- Ba2ScPd4Sn3 (space group P-4m2), neutral antisite scandium on the palladium sublattice (ScPd) (site 3 of 3), 30-atom supercell: HSE06 density of states within about 0.4 eV of the Fermi level 0.480 states/eV per atom
- VH4O2Cl2 (space group C2/m), chlorine-site sulfur (S_Cl), sublattice concentration 1/10: PBEsol (remark: not the ground state) substitution energy 0.45 eV
- HgFeC4N4S4 (space group I-4), neutral interstitial hydrogen (H_i), 28-atom supercell: PBEsol largest shift of a host atom 0.610 Å
- LaIrAl2(11-20) surface (space group R3m), 8.7 Å slab: r²SCAN mean distance to the nearest neighbour 2.590 Å, distance between the film's outermost nuclei 6.764 Å, shortest distance between two atoms 2.481 Å
- BaPtIrGe2 (space group I-4m2): r²SCAN lattice constant a 4.099 Å, lattice constant c 13.09 Å
- W2TiSi2C5 (space group P3m1), neutral silicon vacancy (VSi) (site 1 of 2), 40-atom supercell: r²SCAN mean outward shift of the defect site's first shell of neighbours 0.181 Å, largest shift of a host atom 0.227 Å
- Ca2YAg(110) surface (space group P4mm), 5.2 Å slab: r²SCAN density of states within about 0.2 eV of the Fermi level 0.907 states/eV per atom
- ordered InP0.375As0.625 (space group R3m), neutral phosphorus vacancy (VP) (site 1 of 3), relative to the pure elements, supercell of 48 atoms: r²SCAN formation energy 2.79 eV
- Ti6ZnSn (space group Pm-3), neutral interstitial hydrogen (H_i), relative to the pure elements, supercell of 32 atoms: OFR2 (remark: doubtful: it includes the strain energy of another functional's geometry) formation energy -0.63 eV
- SrMnIrP2(100) surface (space group I-4m2), 5.9 Å slab: PBEsol surface energy 1.51 J/m2
- ScPtIn2(100) surface (space group I4/mmm), 11.2 Å slab: TM density of states within about 0.2 eV of the Fermi level 0.560 states/eV per atom
- In2Al(010) surface (space group Fddd), 4.8 Å slab: PBEsol density of states within about 0.2 eV of the Fermi level 0.563 states/eV per atom
- SrPd2Al (space group P6_3/mmc): PET-OMAD-S (machine-learned potential) volume 21.3 Å³/atom
- Nb11Mo(010) surface (space group Cmmm), 13.8 Å slab: PBEsol surface energy 2.35 J/m2
- Fe2CoPd3 (space group P4/mmm), (110) surface, 3.7 Å film: HSE06 (remark: doubtful: the cells may be in different spin or electronic states, so their differences needn't come from the stated change) net magnetic moment 1.63 μB/atom
- TiPd (space group P4/mmm): PBEsol+DMFT largest lasting moment of a d shell in the paramagnet 0.333 μB, largest instantaneous moment of a d shell 1.682 μB, mass enhancement of the quasiparticles 1.313
- Pd5Au2Sb(100) surface (space group I4/mmm), 4.1 Å slab: HSE06 (remark: doubtful: it includes the strain energy of another functional's geometry) surface energy 1.22 J/m2
- VPd3Au12 (space group P4/mmm): r²SCAN lattice constant a 4.086 Å, lattice constant c 16.15 Å
- YAgZrS4 (space group Imma), neutral sulfur vacancy (VS) (next to 1 Ag, 1 Y and 2 Zr), relative to the pure elements, supercell of 28 atoms: PET-OMAD-S (machine-learned potential) formation energy 3.38 eV
- Cu2Au6In (space group Immm): SOGGA density of states within about 0.4 eV of the Fermi level 0.310 states/eV per atom
- rock-salt PbSe (space group Fm-3m), Na substituting for Pb, 1 in 16: WC (remark: doubtful: it includes the strain energy of another functional's geometry) substitution energy -0.47 eV
- ordered W3Se1.5S0.5 (space group Amm2): rVV10 formation energy 0.14 eV/atom
- CaAl2O4 (space group P21/m), (010) surface, 5.7 Å film: PBEsol surface energy 1.07 J/m2
- MgPtPdAl(110) surface (space group F-43m), 13.1 Å slab: optB88-vdW density of states within about 0.2 eV of the Fermi level 0.411 states/eV per atom
- ZrTiSn2Se8 (space group P3m1), neutral tin vacancy (VSn) (site 2 of 2), 48-atom supercell: HSE06+D3(BJ) (remark: doubtful: the moment doesn't fit the electron count, so bands are partly filled on this k-mesh) computed gap between filled and empty levels 0.000 eV, net spin moment of the cell 1.5 μB, largest spin moment on one atom 0.453 μB
- As2O3 (space group C2), freestanding sheet, 2 monolayers: r2SCAN+rVV10 ionization energy 6.17 eV
- ScFeAl2 (space group P4/mmm), neutral aluminum vacancy (VAl), 32-atom supercell: PBEsol+DMFT largest lasting moment of a d shell in the paramagnet 0.810 μB, largest instantaneous moment of a d shell 1.847 μB
- TaMoB (space group Cmcm): rev-vdW-DF2 (remark: doubtful: it includes the strain energy of another functional's geometry) formation energy -0.57 eV/atom
- GdAl2Si2(11-20) surface (space group P-3m1), 4.2 Å slab: r²SCAN (remark: doubtful: it includes the strain energy of another functional's geometry) surface energy 1.14 J/m2
- NbSi(001) surface (space group P2_13), 7.5 Å slab: r2SCAN+rVV10 work function 4.04 eV
- Y4ScP5 (space group I4/m), neutral phosphorus self-interstitial (P_i), relative to the pure elements, supercell of 30 atoms: PBEsol formation energy 2.09 eV
- BaSrSnGeN4 (space group I-4): r²SCAN hole mass (harmonic mean over directions) 1.076 m_e, shear modulus (Hill average) 41.88 GPa, Young's modulus (Hill average) 110.4 GPa, elastic constant C11 220.0 GPa, elastic constant C12 64.38 GPa, elastic constant C13 80.08 GPa